Simulation summary

compound; symmetry; functional; remark; ΔE_f [eV/atom]; measured
TiWPS; P-6m2, No. 187; LAK; doubtful: it includes the strain energy of another functional's geometry; -0.48; -
Ca6N2PSb; P4/mmm, No. 123; PET-OMat-S (machine-learned potential); -; -1.08; -
MgSnSeTe; P-6m2, No. 187; r2SCAN+rVV10; -; -0.46; -
W3Co2Ni; P-3m1, No. 164; vdW-DF-cx; doubtful: it includes the strain energy of another functional's geometry; 0.05; -
MgYLuO4; I4mm, No. 107; MS2; doubtful: it includes the strain energy of another functional's geometry; -3.12; -
AlCo; P4/nmm, No. 129; DFT-PBEsol; -; -0.24; AlCo (Pm-3m): formation enthalpy = -26.4 kcal/mol (298 K)
NaCoVF6; P321, No. 150; PBE+U; -; -2.87; -
SnGe3Te4; C2/m; AM05; -; -0.13; -